DFT results

At the r²SCAN level, Ta₈Mo in I4/mmm shows a reflectance (450 nm) of 46 %, a reflectance (550 nm) of 43 %, a reflectance (633 nm) of 47 % and a reflectance (650 nm) of 50 %.